DFT results

BaSr2PbSe4 in Pmmm, #47; r2SCAN+rVV10; theoretical band gap 2.2 eV
ordered K0.75Na0.25H in Pm-3m, #221; HSE06 hybrid DFT; theoretical least direct gap 3.24 eV